Formula; System; Method; Remark; log10 of the forward rate constant from the adsorbed state (s⁻¹) at 250 °C
amorphous SiO₂ with 4.1 OH/nm²; "reaction nPrCOOH → C4H7O2* + H* (by O-H scission, opening one of the surface's Si-O bonds; nPrCOOH = butanoic acid), 1.45 nm² surface unit cell, gas-phase pressure of 10 Pa"; transition-state theory on rev-vdW-DF2//r2SCAN+rVV10; "this method missed its lab check on sticking probabilities; one patch of a glass that a learned potential made; the slab has a lower form; with estimated vibrations"; 0.0